Simulation summary

We ran TASK on C on Si's site with added H near the interface of SiO2 on 4H-SiC(11-20) (2.3 Å into the 4H-SiC from interface 1) (remark: one site in one model; shallow levels aren't counted; its depth differs with its charge) and found that its most stable defect charge state at the valence-band edge of 4H-SiC is 1 e and its stable defect charge in the n-type limit (E<sub>F</sub> = E<sub>CBM</sub>) of 4H-SiC is -1 e.